compound & space group & system & theory & volume [Å³ per atom] \\
\hline
AlB2As3 & P-3m1 & at 1.5 GPa & PBE+D3(BJ) & 15.8 \\